Simulation summary

trigonal NbZr₂O₆ (P3̄m1, No. 164), (0001) biaxial strain, ε = +3.6% by WC (remark: doubtful: the average over energy may be far from the value at the Fermi level itself, and can even change the other way) => DOS near EF (about ±0.2 eV) 0.639 states/eV per atom